DFT results

At the ωB97M-V//r²SCAN+rVV10 level, the ligand transfer F* + GaCl3 → Cl* + GaFCl2, which hands Cl to a top Al atom (originally bonded to 3 O and 3 F) on fluorinated α-Al₂O₃(0001) with 15.3 F/nm² (1.37 nm² cell) (remark: r2SCAN+rVV10 missed its lab check on barriers; a surface atom is also pulled from its site) shows a barrier height measured from the adsorbed state of 2.03 eV, an apparent activation barrier relative to the separated reactants of 1.61 eV and a reverse barrier height referenced to the adsorbed products of 0.10 eV.

According to RPBE//r²SCAN+rVV10, the etch step (*Ge)GeCl3 + H(g) → *Ge• + GeHCl3(g) (H• breaking the last Ge-Ge back bond; once the site has reacted with 2 Cl2) on (100) surface of Si₀.₅Ge₀.₅ in the 2×1 reconstruction with one Cl at each end of every dimer (at a site with one Ge that starts bonded to Cl at 2.17, Cl at 2.17, Cl at 2.19 and Ge at 2.57 Å, whose 2.57 Å bond breaks, 1.22 nm² cell) (remark: r2SCAN+rVV10 missed its lab check on barriers; a lower path may exist; includes the strain of a crowded layer; one random arrangement of the alloy; semilocal DFT tends to lower or remove radicals' barriers) has a barrier height ΔE‡ above the adsorbed pre-reaction complex of 0.36 eV, a transition state energy ETS referenced to the free reactants of 0.44 eV and an overall barrier height (greatest energy of any state above any preceding one, desorption steps included) of 0.44 eV.

At the ωB97M-V//r²SCAN+rVV10 level, the etch step (*O)2SiF2 + HF(g) + NH3(g) → (*O)SiF3 + *OH + NH3(g) (HF breaking the Si-O back bond, with NH3 as the proton's relay) on α-quartz SiO2(0001) with 9.7 geminal silanols per nm² (1.44 nm² cell) (remark: r2SCAN+rVV10 missed its lab check on barriers; a barrierless path may exist; a higher saddle may lie on the way; the saddle covers only a later part of the step) shows a barrier height measured from the adsorbed state of 0.99 eV and an apparent activation barrier relative to the separated reactants of -0.35 eV.

According to r²SCAN on r²SCAN+rVV10 geometries, the reaction Te-O + H2O → Te-OH + H-O of one molecule with one Te-O bond in TeO₂ (amorphous) (at one 2.13 Å bond picked as typical, with the attacked Te bonded to 4 O, and the leaving O to 2 Te at an angle of 132° to the bond) (remark: barely checked against measurements; a learned potential made the glass; other bonds change too; probably about 0.2 eV too low, to judge by coupled cluster on molecules) has a ΔE‡ relative to the molecule's lowest minimum beside the bond of 1.27 eV.

At the rev-vdW-DF2 on r²SCAN+rVV10 geometries level, the reaction In-O + H2 → In-H + H-O of one molecule with one In-O bond in InGaZnO₄ (amorphous) (at one 2.09 Å bond picked for a low transition state, with the attacked In bonded to 5 O, and the leaving O to 1 Zn and 2 In at angles of 93° and 132° to the bond) (remark: barely checked against measurements; a learned potential made the glass; other bonds change too; probably about 0.2 eV too low, to judge by coupled cluster on molecules; the search is unsure in glasses with a metal; reducing the cations instead may be far more favourable) shows a ΔE‡ relative to the molecule's lowest minimum beside the bond of 0.18 eV.

At the rev-vdW-DF2//r²SCAN+rVV10 level, the reaction H* + Br* → HBr(g) (recombinative desorption) at neighbouring atoms of two dimers in one row (Ge-H and Sn-Br) on otherwise hydrogen-covered germanium (001)-(2×1) surface (2.56 nm² cell) (remark: r2SCAN+rVV10 missed its lab check on barriers; no saddle was found) shows an Ea of 1.90 eV and an overall kinetic barrier for reaction and desorption (largest cumulative climb between any state and a later one) of 1.90 eV.

At the r²SCAN+rVV10 level, the etch step (*As)2(*AsCl)GaCl → the surface without it + GaCl(g) (GaCl leaving; once the site has reacted with 1 Cl2) on bare (110) surface of GaAs (1.35 nm² cell) (remark: not checked against measurements; a spin crossing wasn't calculated; a structure isn't fully relaxed; it's only for a move to another site; the saddle may be that of another motion) shows an Ea of 2.50 eV and a reverse activation barrier with respect to the adsorbed final state of 0.93 eV.

According to rev-vdW-DF2//r²SCAN+rVV10, the reaction SiH3* → SiH2* + H* (decomposition of an adsorbed fragment; the group's H moves to a surface Si atom that is bonded to its site) at the two atoms of one dimer (Si-SiH3 and bare Si) on otherwise H-covered 3C-SiC(001)-2×1 (1.52 nm² cell) (remark: r2SCAN+rVV10 missed its lab check on barriers) has an Ea of 1.08 eV and a reverse activation barrier Ea(rev) of 0.99 eV.

At the RPBE//r²SCAN+rVV10 level, the reaction Ga(CH3)2* → GaCH3* + CH3* (decomposition of an adsorbed fragment; the group's CH3 moves to a surface Al atom that is three or more bonds from its site, and its Ga atom bonds to a surface N atom that is two bonds from its site) at two bonded surface atoms (Al-H and N-Ga(CH3)2) on otherwise adsorbate-free AlN(101̄0) surface (1.23 nm² cell) (remark: r2SCAN+rVV10 missed its lab check on barriers) shows an Ea of 0.28 eV and a reverse activation barrier Ea(rev) of 0.26 eV.

According to r²SCAN on r²SCAN+rVV10 geometries, the reaction Si-H + CH3OH → Si-OCH3 + H2 of one molecule with one Si-H bond in hydrogenated amorphous silicon carbide (a-SiC:H, 42 at.% H, Si₄₀C₄₄H₆₀ cell) (at the bond with the lowest transition state found) (remark: barely checked against measurements; the glass is a bond-switching model; probably about 0.2 eV too low, to judge by coupled cluster on molecules) has a ΔE‡ relative to the molecule's lowest minimum beside the bond of 1.53 eV.

According to r²SCAN+rVV10, the reaction AlCl3 → AlCl2* + Cl* (dissociative adsorption) on clean (111) surface of Cu (0.88 nm² cell) (remark: this method missed its lab check on barriers; the saddle covers only part of the step) has a ΔE‡ (from the adsorbed state) of 0.18 eV, a relative energy of the transition state (zero = separated reactants) of -1.44 eV and a reverse activation barrier Ea(rev) of 0.11 eV.

According to r²SCAN+rVV10, the reaction BCl2* → BCl* + Cl* (decomposition of an adsorbed fragment; the group's Cl moves to a surface Ge atom that is three or more bonds from its site, and its B atom bonds to a surface Ge atom that is bonded to its site) at neighbouring atoms of two dimers in one row (Ge-BCl2 and Ge-Cl) on otherwise unpassivated Ge(001)-(2×1) (2.56 nm² cell) (remark: this method missed its lab check on barriers) has an Ea of 0.93 eV.

At the rev-vdW-DF2//r²SCAN+rVV10 level, the reaction WCl5 → WCl4* + Cl* (dissociative adsorption) on clean (0001) surface of Co (0.84 nm² cell) (remark: r2SCAN+rVV10 missed its lab check on barriers; its electronic state is in doubt) shows a ΔE‡ (from the adsorbed state) of 0.16 eV and a reverse activation barrier Ea(rev) of 0.24 eV.

At the ωB97M-V//r²SCAN+rVV10 level, the etch step (*Cl)(*PCl)InCl2 → the surface without it + InCl3(g) (InCl3 leaving; once the site has reacted with 3 Cl2) on bare InP(110) surface (1.47 nm² cell) (remark: not checked against measurements; a lower path may exist; it's only for a move to another site; the saddle may be that of another motion) shows an Ea of 0.76 eV, a reverse barrier height referenced to the adsorbed products of 0.76 eV and an overall barrier height with desorption, max(Ej − Ei) for state j after state i of 1.65 eV.

According to RPBE//r²SCAN+rVV10, the reaction Si4H10(g) → Si2H5* + Si2H5* (dissociative adsorption) at the two atoms of one dimer (bare Si and bare Si) on otherwise hydrogen-covered silicon (001)-(2×1) surface (2.36 nm² cell) (remark: r2SCAN+rVV10 missed its lab check on barriers; a lower path may exist) has a ΔE‡ (from the adsorbed state) of 0.52 eV, a relative energy of the transition state (zero = separated reactants) of 0.86 eV and an effective energy barrier (largest climb from any state to any later state on the path) of 0.86 eV.

According to HSE06-D3(BJ)//r²SCAN+rVV10, the ligand transfer F* + SnCl4 → Cl* + SnFCl3, which hands Cl to a top Mg atom (originally bonded to 5 F) on MgF₂(110) (1.58 nm² cell) (remark: r2SCAN+rVV10 missed its lab check on barriers; a higher saddle may lie on the way; a lower path may exist; the saddle may be that of another motion) has a barrier height measured from the adsorbed state of 0.65 eV, an apparent activation barrier relative to the separated reactants of -0.64 eV and a reverse barrier height referenced to the adsorbed products of 0.25 eV.